GeSiO$_{4}$ [C2] (biaxially strained by +4.5% in the (001) plane, cell otherwise fixed) was studied in DFT-PBE, where its mean distance to the nearest neighbour equals 1.668 Å, its shortest distance from Ge to its first shell of neighbours equals 1.759 Å and its longest distance from Ge to its first shell of neighbours equals 1.761 Å.
CSi$_{3}$ [R3m] ((0001)-plane biaxial strain: +2.4%) was studied in DFT-PBEsol (remark: doubtful), where its energy relative to the unstrained cell equals 5.551 meV/atom.
Within DFT-PBEsol, TlCu$_{2}$Br$_{3}$ [Cmcm] is found to have an energy of formation of -0.5 eV/atom.
Within DFT-PBEsol, CrAsO$_{4}$ [Cmcm] (remark: not the ground state) is found to have a net moment of 0.5 μB/atom.
MnCo$_{2}$NiAl$_{4}$ [Cmmm] was studied in DFT-PBEsol, where its energy of formation equals -0.5 eV/atom.
CaC2-type BaO$_{2}$ was studied in DFT-PBEsol, where its lattice constant a equals 3.773 Å, its lattice constant c equals 6.752 Å, its density equals 5.849 g/cm³, its mean distance to the nearest neighbour equals 1.864 Å, its shortest distance from O to its first shell of neighbours equals 1.478 Å and its longest distance from O to its first shell of neighbours equals 1.478 Å. As measured, it has a = 5.351 Å (tetragonal) and a density of 5.43 g/cm³ (tetragonal).
Within rev-vdW-DF2, LuZn$_{3}$PAs$_{2}$ [P$\bar{6}$m2] (+1% axial strain along [0001] at fixed cross-section) is found to have a calculated band gap of 0.4 eV.
Within DFT-PBE, PbGeSiO6 [P2] is found to have a mean electron mass of 0.69 m_e.
Within DFT-PBEsol, pyrite-type PtP$_{2}$ is found to have an elastic constant C44 of 99.65 GPa, a Poisson's ratio (Hill average) of 0.237, a longitudinal speed of sound in a polycrystal of 6.272 km/s, a transverse speed of sound in a polycrystal of 3.680 km/s and an elastic Debye temperature of 488.4 K.
Within rSCAN, Ir$_{2}$PtNiSi$_{4}$ [Pm] ((100)-plane biaxial strain: -1%) is found to have a density of states within about 0.2 eV of the Fermi level of 0.229 states/eV per atom.
SnO$_{2}$ [P3$_{2}$21] was studied in RPBE+D3 (remark: doubtful), where its hole mass (harmonic mean over directions) equals 3.954 m_e.
Tm$_{3}$FeP$_{3}$ [C2/m] was studied in DFT-PBE, where its energy of formation equals -1.2 eV/atom.